The B_O defect in B-Ta2O5 (space group C2/c) (8f Wyckoff site, 2 Ta neighbours, mean distance 1.92 Å) was studied in r2SCAN with HSE06 band edges (remark: a further charge may be stable), where its maximum stable charge state equals 5 e. An Er substitutional on Pb in macedonite (lead titanium oxide) was studied in HSE06 hybrid DFT (remark: a further charge may be stable; this method missed its lab check), where its maximum stable charge state equals 1 e and its lowest stable charge state equals 0.00 e.